Ag7Cu3 [No. 123], (110) slab, 4.0 Å film | EAM (force field) | E_surf 1.0 J/m2